Compound, Symmetry, Case, Theory, Remark, Result
SrNiGe, #62, "geometry optimized at the r²SCAN level, axis convention b < a < c", r2SCAN, -, "specific Sharvin conductance, (001) plane 0.295 ×10¹⁵ S/m²; specific Sharvin conductance, (100) plane 0.199 ×10¹⁵ S/m²; specific Sharvin conductance, (010) plane 0.319 ×10¹⁵ S/m²; specific Sharvin conductance, (110) plane 0.301 ×10¹⁵ S/m²; specific Sharvin conductance, (101) plane 0.202 ×10¹⁵ S/m²; specific Sharvin conductance, (011) plane 0.342 ×10¹⁵ S/m²"
ullmannite-type PdSbSe, -, r2SCAN-optimized geometry, PBEsol, -, "specific Sharvin conductance, (001) plane 0.331 ×10¹⁵ S/m²; specific Sharvin conductance, (110) plane 0.309 ×10¹⁵ S/m²; specific Sharvin conductance, (111) plane 0.314 ×10¹⁵ S/m²"
IrIn3, #62, "r2SCAN-relaxed structure, c < a < b", r2SCAN, -, "specific Sharvin conductance, (111) plane 0.345 ×10¹⁵ S/m²"
LaIr5, #191, r2SCAN-optimized geometry, HSE06, -, "specific Sharvin conductance, (0001) plane 1.10 ×10¹⁵ S/m²; specific Sharvin conductance, (10-10) plane 0.818 ×10¹⁵ S/m²; specific Sharvin conductance, (11-20) plane 0.847 ×10¹⁵ S/m²; specific Sharvin conductance, (10-11) plane 1.05 ×10¹⁵ S/m²"
Sr2Au6Zn3, #167, r2SCAN-optimized geometry, r2SCAN, -, "specific Sharvin conductance, (0001) plane 0.442 ×10¹⁵ S/m²; specific Sharvin conductance, (10-10) plane 0.414 ×10¹⁵ S/m²; specific Sharvin conductance, (11-20) plane 0.411 ×10¹⁵ S/m²; specific Sharvin conductance, (10-11) plane 0.418 ×10¹⁵ S/m²"
CaCu5-type YCu5, -, r2SCAN-optimized geometry, HSE06, -, "specific Sharvin conductance, (0001) plane 0.959 ×10¹⁵ S/m²; specific Sharvin conductance, (10-10) plane 0.598 ×10¹⁵ S/m²; specific Sharvin conductance, (11-20) plane 0.630 ×10¹⁵ S/m²; specific Sharvin conductance, (10-11) plane 0.873 ×10¹⁵ S/m²"
TaIrSi, #62, "geometry optimized at the r²SCAN level, axis convention b < a < c", HSE06, -, "specific Sharvin conductance, (001) plane 0.128 ×10¹⁵ S/m²; specific Sharvin conductance, (100) plane 0.137 ×10¹⁵ S/m²; specific Sharvin conductance, (010) plane 0.179 ×10¹⁵ S/m²; specific Sharvin conductance, (110) plane 0.167 ×10¹⁵ S/m²; specific Sharvin conductance, (101) plane 0.138 ×10¹⁵ S/m²; specific Sharvin conductance, (011) plane 0.171 ×10¹⁵ S/m²"
Mo3Ir, Pm-3n, -, HSE06, not checked against measurements; the lattice has imaginary phonons at 295 K in one or more functionals, "specific Sharvin conductance, (001) plane 0.663 ×10¹⁵ S/m²; specific Sharvin conductance, (110) plane 0.716 ×10¹⁵ S/m²; specific Sharvin conductance, (111) plane 0.744 ×10¹⁵ S/m²; orientation-averaged ballistic conductance per unit area 0.713 ×10¹⁵ S/m²"
Zr5Rh2In4, #55, "r2SCAN-relaxed structure, c < a < b", LAK, -, "specific Sharvin conductance, (001) plane 0.363 ×10¹⁵ S/m²; specific Sharvin conductance, (100) plane 0.114 ×10¹⁵ S/m²; specific Sharvin conductance, (010) plane 0.0756 ×10¹⁵ S/m²; specific Sharvin conductance, (110) plane 0.109 ×10¹⁵ S/m²; specific Sharvin conductance, (101) plane 0.335 ×10¹⁵ S/m²; specific Sharvin conductance, (011) plane 0.357 ×10¹⁵ S/m²"
C11b tungsten silicide, -, -, r2SCAN, not checked against measurements, "specific Sharvin conductance, (001) plane 0.135 ×10¹⁵ S/m²; specific Sharvin conductance, (100) plane 0.129 ×10¹⁵ S/m²; specific Sharvin conductance, (110) plane 0.132 ×10¹⁵ S/m²; specific Sharvin conductance, (101) plane 0.146 ×10¹⁵ S/m²; specific Sharvin conductance, (111) plane 0.140 ×10¹⁵ S/m²; orientation-averaged ballistic conductance per unit area 0.146 ×10¹⁵ S/m²"
Ni5Ga3Sn2, #63, "structure optimized with r2SCAN, axes chosen so that b > c > a", PBEsol, -, "specific Sharvin conductance, (111) plane 0.685 ×10¹⁵ S/m²"
Re3B, #63, "structure optimized with r2SCAN, axes chosen so that b > c > a", r2SCAN with spin–orbit coupling, -, "specific Sharvin conductance, (111) plane 0.846 ×10¹⁵ S/m²"
TaNiTe2, Pmna, "r2SCAN structure, axes c < b < a", r2SCAN, "without dispersion, so weakly bound layers or chains may lie too far apart", "specific Sharvin conductance, (001) plane 0.314 ×10¹⁵ S/m²; specific Sharvin conductance, (100) plane 0.110 ×10¹⁵ S/m²; specific Sharvin conductance, (010) plane 0.0794 ×10¹⁵ S/m²; specific Sharvin conductance, (110) plane 0.106 ×10¹⁵ S/m²; specific Sharvin conductance, (101) plane 0.267 ×10¹⁵ S/m²; specific Sharvin conductance, (011) plane 0.261 ×10¹⁵ S/m²"
La3Ru8B6, #69, "r2SCAN-relaxed structure, a < b < c", LAK, -, "specific Sharvin conductance, (111) plane 0.533 ×10¹⁵ S/m²"
α-Ta2C, P-3m1, r2SCAN structure, r2SCAN with spin–orbit coupling, -, "specific Sharvin conductance, (0001) plane 0.276 ×10¹⁵ S/m²; specific Sharvin conductance, (10-10) plane 0.228 ×10¹⁵ S/m²; specific Sharvin conductance, (11-20) plane 0.227 ×10¹⁵ S/m²; specific Sharvin conductance, (10-11) plane 0.249 ×10¹⁵ S/m²"
Lu4Rh7Ge6, #229, r2SCAN-optimized geometry, LAK, -, "specific Sharvin conductance, (001) plane 0.326 ×10¹⁵ S/m²; specific Sharvin conductance, (110) plane 0.342 ×10¹⁵ S/m²; specific Sharvin conductance, (111) plane 0.345 ×10¹⁵ S/m²"